[DFT-r2SCAN] BaLaAl4 (F-43m, cubic): N(EF) = 0.45 per eV per atom
[DFT-r2SCAN] MnPt4Cu (P2_1/m, monoclinic): N(EF) = 0.62 per eV per atom
[DFT-r2SCAN] MgPtAs (F-43m, cubic): N(EF) = 0.42 per eV per atom
[DFT-r2SCAN] Mg3Ni2Ga2 (Pbcm, orthorhombic): N(EF) = 0.37 per eV per atom